Simulation summary

Ba4Pu3MoO12 (#229) by DFT (r2SCAN) → E_hull 66 meV per atom, cohesive energy Ec 5.98 eV/atom, crystal density 8.09 g cm⁻³, spin-orbit-corrected formation energy per atom -3.123 eV/atom
Tl3Tm2SbS6 (C2/m) by r²SCAN+rVV10 (remark: 4f levels left out) → E_hull 11 meV per atom, crystal density 6.97 g cm⁻³, spin-orbit-corrected formation energy per atom -1.255 eV/atom
Na5CoO4 (#61) by r²SCAN+U → E_hull 1 meV per atom, crystal density 2.92 g cm⁻³
ZrSnO4 (#15) by DFT (r2SCAN) → E_hull 67 meV per atom, cohesive energy Ec 6.12 eV/atom, crystal density 6.61 g cm⁻³, spin-orbit-corrected formation energy per atom -2.735 eV/atom